Computed values

AlPb in P4/mmm, tetragonal | LAK (remark: doubtful: the cell and its end members may not have kept one structure) | mixing enthalpy (reference states: Pb and Al, both in space group Fm-3m): 488.3 meV per atom